Simulation summary

| Formula | Space group | Functional | Result |
|---|---|---|---|
| Zr2HfSi2 | No. 127 | r2SCAN | field gradient Vzz (Hf) 3.74 ×10²¹ V/m²; field gradient's asymmetry (Hf) 0.00; quadrupole coupling size (Hf) 305 MHz; highest NQR line (Hf) 65.3 MHz; field gradient Vzz (Zr) 0.49 ×10²¹ V/m²; field gradient's asymmetry (Zr) 0.58 |
| La3P2S | No. 71 | r2SCAN+rVV10 | reflectance (450 nm) 27 %; reflectance (550 nm) 28 %; reflectance (633 nm) 26 %; reflectance (650 nm) 24 % |